| Compound | Method | Remark | ε∞ | Static dielectric constant |
|---|---|---|---|---|
| glassy Al7.3Si3.5Te23.8O65.5 | r2SCAN+rVV10 | a learned potential made the glass | 3.85 | 15.5 |
| amorphous Si54La40B6 oxynitride with 35% N | r2SCAN+rVV10 | a learned potential made the glass | 3.76 | 16.3 |